Computed values

* Rb2MgSiO4 in I-4, No. 82: LDA net magnetization 0.00 μB/atom
* TaNb4Te4 in P-1: r2SCAN rms Fermi velocity 2.45 10⁵ m/s
* NaMgF3 in Pnma: r2SCAN high-frequency dielectric constant 1.90, minimum optical vibrational frequency 100 cm^-1, highest zone-centre vibrational frequency including the LO shift 595 cm^-1, 1/ε∞ − 1/ε_0 0.378
* BaAl2Si2 in Pnma, No. 62: PBEsol fully quasi-harmonic average linear thermal expansivity at room temperature using the PBEsol functional 11.0 10⁻⁶/K, PBEsol thermal expansion mode cancellation ratio −α_neg/α_pos at room temperature 0.0 %
* MgCdGeSe4 in Pnma, No. 62: r2SCAN formation energy from the elements -0.77 eV atom⁻¹
* KBaRhAs2 in Cmcm, temperature: 300: Boltzmann equation in PET-OMAD, on a structure that the potential relaxed and DFT didn't orientationally averaged κph at room temperature from the BTE with MLIP force constants 1.34 W/(m·K), lattice thermal conductivity (LTC) along the highest-LTC direction, MLFF-based BTE, 300 K 1.89 W/(m·K), smallest principal value of the MLIP-based BTE lattice thermal conductivity tensor at room temperature 0.97 W/(m·K), κph anisotropy ratio (max/min, 300 K, MLFF + BTE) 1.94, κL,avg (300 K, isotopically pure, BTE, MLIP) 1.34 W/(m·K), average phonon linewidth-to-frequency ratio at room temperature from the Boltzmann transport equation with a machine-learned interatomic potential 3.9 %
* monoclinic zirconia, temperature: 300: Boltzmann equation in PET-OMAD (on a structure that the potential relaxed and DFT didn't) orientationally averaged κph at room temperature from the BTE with MLIP force constants 9.00 W/(m·K), lattice thermal conductivity (LTC) along the highest-LTC direction, MLFF-based BTE, 300 K 10.10 W/(m·K), smallest principal value of the MLIP-based BTE lattice thermal conductivity tensor at room temperature 7.40 W/(m·K), κph anisotropy ratio (max/min, 300 K, MLFF + BTE) 1.36, κL,avg (300 K, isotopically pure, BTE, MLIP) 9.10 W/(m·K), average phonon linewidth-to-frequency ratio at room temperature from the Boltzmann transport equation with a machine-learned interatomic potential 1.8 %; vs experiment: thermal conductivity = 7.1 W/(m K) (monoclinic, ceramic, 298 K, undoped)
* Ti4As3 in I-43d, No. 220: PBEsol, Reuss's bound at 300 K Reuss lower bound on the bulk modulus at room temperature from GGA-PBEsol 139.1 GPa